Calculated properties

At the HSEsol level, a (100) thin film of MgYAl4 (film thickness ca. 9 Å, Miller–Bravais indices {11-20} in the hexagonal parent, Cd substitution at the outermost Mg positions) shows a WF of 4.13 eV.
At the PBEsol+DMFT level, orthorhombic IrPt2NiAl4 in Fmm2 shows a largest local d moment surviving at long times in the paramagnet of 0.073 μB, a largest instantaneous d-shell moment m_inst of 0.930 μB and a QP mass enhancement of 1.075.
According to EAM (force field), the cubic PtAg3(311) surface in Pm-3m (3.6 Å thick film) has a surface energy of 1.53 J/m^2.
At the r²SCAN+D3(BJ) level, monoclinic NbW2S3Te3 in Cm shows an average bond length from Te to its 3 closest atoms of 2.751 angstrom.
According to BEEF-vdW, trigonal BaMgZn2Al2 in P-3m1 has a density of states N(E) averaged over approximately E_F ± 0.4 eV of 0.477 states/eV per atom.
According to r²SCAN+SOC, a neutral Pt-on-Al antisite (4-fold site) in CaPtPdAl2 in P4/nmm (30-atom cell, from the pure elements) (remark: doubtful: it includes the strain energy of another functional's geometry) has a defect formation enthalpy ΔH_f of 0.97 eV.
At the HSE06 level, Ni at the Al position (Ni_Al) (site 1 of 2) in tetragonal AgAl4 in I4/m (1-in-32 replacement) shows a density of states N(E) averaged over approximately E_F ± 0.4 eV of 0.291 states/eV per atom.
According to r²SCAN+SOC, Cd substituting for Zn (4-fold site) in Ca2Zn3GaGe4 in C222 (1 in 9) has a density of states N(E) averaged over approximately E_F ± 0.4 eV of 0.201 states/eV per atom.
According to PET-OMat-S (machine-learned potential), ScIrGa in P-62m has an E_form of -0.83 eV atom⁻¹.
According to PBEsol, B substituting for C in Ni3ZnC in Pm-3m (1 in 8) has a substitutional energy of -0.26 eV.
According to r²SCAN, hexagonal MgZnIn in P-6m2 has a lattice parameter a of 4.606 angstrom, a unit cell dimension c of 3.340 angstrom, a volumetric mass density of 5.534 g/cm³, an average nearest-neighbour interatomic distance of 2.820 angstrom and a shortest interatomic distance of 2.659 angstrom.
At the LDA level, orthorhombic CoNiAs in Pnma shows a calculated energy gap of 0.00 eV.